Computed values

| Crystal | Symmetry | System | Method | Remark | Result |
|---|---|---|---|---|---|
| Ag4TeO5 | P-1 | ε_biax = +2% in the (010) plane, all other strains zero | SevenNet-l3i5 (machine-learned potential) | - | strain energy per atom 4.318 meV/atom; direction-averaged in-plane stress σip (positive for tension) 2.203 GPa |
| SnSi5Ge6 | Pm | uniaxial [100] strain of +1.6%, laterally clamped | GFN1-xTB (tight binding) | - | strain energy per atom 2.325 meV/atom; longitudinal stress in uniaxial tension (+) or compression (−) 1.921 GPa |
| Zr3Al3C5 | P63/mmc | under biaxial strain of -1.5% in the (10-10) plane | PET-OMat-S (machine-learned potential) | - | strain energy per atom 7.258 meV/atom; direction-averaged in-plane stress σip (positive for tension) -6.469 GPa |
| Pb5Ge11 | P3m1 | ε_biax = +3% in the (0001) plane, all other strains zero | r²SCAN | doubtful | strain energy per atom 16.46 meV/atom |
| MgZnGa4O8 | F-43m | under biaxial strain of +2.4% in the (110) plane | SevenNet-l3i5 (machine-learned potential) | - | strain energy per atom 11.48 meV/atom; direction-averaged in-plane stress σip (positive for tension) 6.984 GPa |
| SnGeSi | C2/m | ε_biax = +1% in the (001) plane, all other strains zero | SevenNet-l3i5 (machine-learned potential) | - | strain energy per atom 2.200 meV/atom; direction-averaged in-plane stress σip (positive for tension) 1.339 GPa |
| CoCuAl2 | R3m | under biaxial strain of +1% in the (10-10) plane | EAM (force field) | - | strain energy per atom 1.217 meV/atom; direction-averaged in-plane stress σip (positive for tension) 1.364 GPa |
| Ce2TeS | P4/mmm | under biaxial strain of -1% in the (100) plane | PET-OMat-S (machine-learned potential) | - | strain energy per atom 1.635 meV/atom; direction-averaged in-plane stress σip (positive for tension) -0.947 GPa |